Calculated properties

r2SCAN+rVV10//rev-vdW-DF2 run on Hf(NH2)I2* → HfI2* + NH2* on Hf/N-terminated HfN(100) (remark: this method puts whole depositions too far uphill; the program warned about an electronic state) finished: ΔE of reaction with adsorbates at infinite separation = 0.67 eV
rev-vdW-DF2 run on Al(CH2CHCH2)(CH3)* → Al(CH3)* + CH2CHCH2* on Al/Rh-terminated RhAl(110) (remark: this method puts whole depositions too far uphill) finished: ΔE of reaction with adsorbates at infinite separation = -0.49 eV
rev-vdW-DF2 run on H loss from adsorbed N2H4 to give NH2NH* and H* on Ru(0001) after preadsorption of 1.3 C5H5 per nm², 1.59 nm² cell (remark: not checked against measurements) finished: ΔE of reaction with adsorbates at infinite separation = -0.78 eV
optB88-vdW//r2SCAN+rVV10 run on bare Cu(111), reaction benzotriazole → C6H5N3* (with its ring open), 0.88 nm² cell (remark: not checked against measurements) finished: reaction energy with the products still adsorbed, referenced to the separated reactants = -0.42 eV
optB88-vdW//r2SCAN+rVV10 run on clean (110) surface of molybdenum, reaction Hf(NMe2)4 → C8H23HfN4* + H* (by C-H scission; Hf(NMe2)4 = tetrakis(dimethylamido)hafnium) at a full inhibitor layer of acetic acid (bound by AcOH → C2H3O* + O* + ½ H2; 3.9 per nm²), less one molecule per cell,, 1.54 nm² cell (remark: not checked against measurements) finished: reaction energy with the products still adsorbed, referenced to the separated reactants = -2.41 eV
rev-vdW-DF2 run on the reaction SiHI* → SiH* + I* on Ni/Si-terminated NiSi(010) (axes b < a < c) (remark: not checked against measurements) finished: ΔE of reaction with adsorbates at infinite separation = -0.34 eV
RPBE//r2SCAN+rVV10 run on Rh(111) with 6.0 Cl per nm² on its terrace, etch step *RhCl2 + *Cl → RhCl3(g) (the Rh is an adatom, and takes Cl from the terrace), 0.99 nm² cell (remark: not checked against measurements; another form of the site takes a further ligand with no barrier; its electronic state is in doubt; r2SCAN+rVV10's magnetism here may be an artefact) finished: ΔE_rxn (to adsorbed products) = -0.01 eV, ΔE_reaction (product adsorbed, most stable form found) = -0.14 eV
optB88-vdW//rev-vdW-DF2 run on surface reaction SiCl2OCH(CH2N(CH3)2)(CH3)(ads) → dmap(ads) + SiCl2(ads) on δ-Ni2Si(100) (Ni termination, b < a < c), dmap: 1-dimethylamino-2-propoxide (remark: not checked against measurements) finished: ΔE of reaction with adsorbates at infinite separation = 0.52 eV
rev-vdW-DF2//r2SCAN+rVV10 run on amorphous Al2O3 with 7.2 OH per nm², reaction O-H* + MoO2Br2 → O-MoOBr2(OH)*, 1.11 nm² cell (remark: not checked against measurements; one patch of a glass that a learned potential made; the slab has a lower form) finished: reaction energy with the products still adsorbed, referenced to the separated reactants = -0.75 eV
rev-vdW-DF2//r2SCAN+rVV10 run on Ge(100)-(2×1), with one H on each dimer atom, etch step (*Ge)GeF3 + H2O(g) → *GeH + GeF3(OH)(g) (H2O breaking the last Ge-Ge back bond; once the site has reacted with 2 HF), 1.28 nm² cell (remark: not checked against measurements; may include the relief of strain in an etched pit) finished: reaction energy from separated reactants to separated products = 0.70 eV, energy change on forming the adsorbed products from the separated reactants = 0.30 eV, desorption energy of the gas-phase product = 0.41 eV
HSE06-D3(BJ)//r2SCAN+rVV10 run on amorphous TiO2 with 4.1 OH per nm², reaction [C4H10O3P]H* + Hf(NMe2)4 → [C4H10O3P]Hf(NMe2)3* + HNMe2 (Hf(NMe2)4 = tetrakis(dimethylamido)hafnium) at a full inhibitor layer of butylphosphonic acid (bound by BuPO3H2 + OH* → PC4H10O3* + H2O; 3.4 per nm²), 1.46 nm² cell (remark: not checked against measurements; one patch of a glass that a learned potential made; the separated products may be too high) finished: reaction energy from the separated reactants to the separated products = -1.68 eV
PBE0-D3(BJ) on r2SCAN+rVV10 geometries run on GeS2 (amorphous), reaction Ge-S + H2O → Ge-OH + H-S of one molecule with one Ge-S bond, at one 2.26 Å bond picked as typical, with the attacked Ge bonded to 4 S, and the leaving S to 2 Ge at an angle of 82° to the bond (remark: the same calculation in r2SCAN+rVV10 missed its lab check on reaction energies; a learned potential made the glass) finished: energy of the product minus that of the free molecule plus the empty glass = 0.17 eV
RPBE//rev-vdW-DF2 run on reaction NO* → N* + O* on Mo/N-terminated β-Mo2N(001) (remark: not checked against measurements) finished: ΔE of reaction with adsorbates at infinite separation = -1.73 eV
HSE06-D3(BJ)//r2SCAN+rVV10 run on otherwise bare Si(001)-(2×1), reaction AsH* → As* + H* (decomposition of an adsorbed fragment; the group's H moves to a surface Si atom that is two bonds from its site) bridging the two atoms of one dimer (Si and Si), 2.36 nm² cell (remark: not checked against measurements; its electronic state is in doubt; the path was followed in a higher electronic state) finished: ΔrE = -0.16 eV
rev-vdW-DF2 run on the reaction SiClF2* → SiF2* + Cl* on Si-terminated Mo3Si(110) (remark: not checked against measurements) finished: ΔE of reaction with adsorbates at infinite separation = 0.35 eV
r2SCAN+rVV10 run on clean GaP(110), reaction Te (adatom) + P (top layer) → Te (top layer) + P (adatom) (an adatom's exchange into the top layer), 1.25 nm² cell (remark: not checked against measurements) finished: ΔrE = 0.80 eV, reaction energy for forming the product at the most favorable site found = 0.56 eV
r2SCAN+rVV10//rev-vdW-DF2 run on *SiBrCl3 → *SiCl3 + *Br on C54-TiSi2(111) (Si-terminated) (remark: not checked against measurements) finished: ΔE of reaction with adsorbates at infinite separation = -0.79 eV
rev-vdW-DF2 run on surface reaction cyclo[CH(SiH2)CHCHCHCH](ads) → cyclo[CH(SiH)CHCHCHCH](ads) + H(ads) on CoSi2(110) with mixed Co/Si termination (remark: not checked against measurements) finished: ΔE of reaction with adsorbates at infinite separation = 0.05 eV
RPBE//rev-vdW-DF2 run on CH3CCN(CH3)CH3* → N(CH3)2* + CH3CC* on Al/Ni-terminated NiAl(110) (remark: not checked against measurements) finished: ΔE of reaction with adsorbates at infinite separation = 0.07 eV
optB88-vdW//rev-vdW-DF2 run on the reaction CH3NCH* → CH2NCH* + H* on Al/Ir-terminated IrAl(110) (remark: not checked against measurements) finished: ΔE of reaction with adsorbates at infinite separation = 0.36 eV
r2SCAN on r2SCAN+rVV10 geometries run on hydrogenated amorphous silicon carbide (SiC:H) with 42% H (modelled as Si40C44H60), reaction Si-CH3 + H2O → Si-OH + CH4 of one molecule with one Si-CH3 bond, at one 1.89 Å bond picked for a low product, with the attacked Si bonded to 3 C and 1 Si, and the leaving C to 3 H and 1 Si at angles of 107°, 107° and 119° to the bond (remark: the same calculation in r2SCAN+rVV10 missed its lab check on reaction energies; the glass is a bond-switching model) finished: ΔEr (free gas + empty glass → reacted glass + free gaseous byproduct, < 0 if favorable) = -1.44 eV
optB88-vdW//rev-vdW-DF2 run on surface reaction NiCl2(ads) + SiH3(ads) → NiCl(ads) + SiH3Cl(ads) on Si-terminated NiSi2(111) (remark: this method puts whole depositions too far uphill) finished: ΔE of reaction with adsorbates at infinite separation = 0.07 eV
optB88-vdW//rev-vdW-DF2 run on the reaction Ti(CH3NCH2)(N(CH3)2)2(Cp)* → Ti(N(CH3)2)2(Cp)* + CH3NCH2* on Al-terminated Al3Ti(110) (remark: this method puts whole depositions too far uphill) finished: ΔE of reaction with adsorbates at infinite separation = -0.99 eV
r2SCAN on r2SCAN+rVV10 geometries run on Si2N2O (amorphous), reaction Si-O + HBr → Si-Br + H-O of one molecule with one Si-O bond, at one 1.6 Å bond picked as typical, with the attacked Si bonded to 3 O and 1 N, and the leaving O to 2 Si at an angle of 145° to the bond (remark: the same calculation in r2SCAN+rVV10 missed its lab check on reaction energies; a learned potential made the glass; other bonds change too; the attacked bond doesn't fully break) finished: energy of the product minus that of the free molecule plus the empty glass = 2.78 eV